DFT results

[r2SCAN] Σ3 (22-1)/(001)[1-10] asymmetric tilt grain boundary in fcc Cu, tensile loading along the GB normal, 0 K, lateral cell constrained, 42 sites, minimum in-plane width 2.5 Å, GBs 13 Å apart, E_cut = 450 eV, strain referred to the clean bicrystal length: length of the most elongated Cu–Cu bond at the maximum stress = 4.04 Å, largest pore radius at the highest stress, measured to nuclear positions = 1.9 Å, peak sideways sliding between neighbouring atoms at σ_max = 0.4 Å